{"compound": "(0001) surface of β-Si3N4 with 6.0 OH and 6.0 NH groups per square nanometre", "system": "reaction O-H* + Ru(PhEt)(Et-chd) → O-Ru(PhEt)(Et-chd·H)* (Ru(PhEt)(Et-chd) = (1-ethyl-1,4-cyclohexadiene)(ethylbenzene)ruthenium), surface cell area 1.50 nm², p = 10 Pa", "method": "transition-state theory on ωB97M-V//r²SCAN+rVV10", "remark": "r2SCAN+rVV10 missed its lab check on sticking probabilities; a lower path may exist; the product can fall back, so it assumes a further step that takes 1 s; the slab has a lower form", "log10 of the net rate per site in s⁻¹ at 150 °C, ignoring competing reactions": -12.2, "log10 of the net rate per site in s⁻¹ at 250 °C, ignoring competing reactions": -13.0, "log10 of the net rate per site in s⁻¹ at 350 °C, ignoring competing reactions": -13.5, "log10 of the net rate per site in s⁻¹ at 450 °C, ignoring competing reactions": -13.9}
{"compound": "bare Ru(0001)", "system": "reaction Ta(NMe2)5 → Ta(NMe2)4* + NMe2* (Ta(NMe2)5 = pentakis(dimethylamido)tantalum) at a full inhibitor layer of acetic acid (bound by AcOH → C2H3O2* + ½ H2; 7.6 per nm²), 1.57 nm² cell, gas at 10 Pa", "method": "transition-state theory on optB88-vdW//r²SCAN+rVV10", "remark": "not checked against measurements; a surface atom is drawn up, over an unknown barrier; from a constrained structure, not a true saddle; its electronic state is in doubt; the final products' energy is unknown; the top may be a constrained point on the way into the layer; with estimated vibrations", "log10 of the net rate per site in s⁻¹ at 150 °C, ignoring competing reactions": -62.4, "log10 of the net rate per site in s⁻¹ at 250 °C, ignoring competing reactions": -51.7, "log10 of the net rate per site in s⁻¹ at 350 °C, ignoring competing reactions": -44.4}
{"compound": "non-crystalline SiO2 with 4.1 surface OH groups per square nanometer", "system": "reaction OctSH → C8H17S* + H* (by S-H scission, opening one of the surface's Si-O bonds; OctSH = 1-octanethiol), surface cell area 2.90 nm², p = 10 Pa", "method": "transition-state theory on rev-vdW-DF2//r²SCAN+rVV10", "remark": "this method missed its lab check on sticking probabilities; a lower path may exist; one patch of a glass that a learned potential made; the product can fall back, so it assumes a further step that takes 1 s; the slab has a lower form; with estimated vibrations", "log10 of the net rate per site in s⁻¹ at 150 °C, ignoring competing reactions": -13.4, "log10 of the net rate per site in s⁻¹ at 250 °C, ignoring competing reactions": -13.8, "log10 of the net rate per site in s⁻¹ at 350 °C, ignoring competing reactions": -14.1, "log10 of the net rate per site in s⁻¹ at 450 °C, ignoring competing reactions": -14.2}